DFT results

BaLaCuTe3 (Pnma), (101) surface, ending in Cu over Te and Te / r²SCAN+rVV10 / surface energy per unit area 0.5 J m⁻²
Zn3PtBa2(001) surface (Fmmm), top layer a half-occupied layer of Ba, then 2 Zn / r²SCAN / surface energy per unit area 0.8 J m⁻²